{"compound": "clean Cu(100) surface after addition of 3.9 Cl/nm²", "system": "recoil ejection of Cu from the surface, out-of-plane outward kick to Cu, surface bonds 8 Cu-Cu and 1 Cu-Cl, 1.69 Å below the highest atom, 1.01 nm² cell, T 0 K", "method": "DFT (r2SCAN)", "mean length of its Cu-Cu bonds to the surface before the kick [Å]": 2.52, "initial length of the Cu–Cl bond to the surface [Å]": 2.47, "net Bader charge of the kicked copper atom prior to recoil [e]": 0.12, "average net atomic charge (Bader) per Cl atom bonded to it before the recoil is applied [e]": -0.56, "average net atomic charge (Bader) per Cu atom bonded to it before the recoil is applied [e]": 0.07}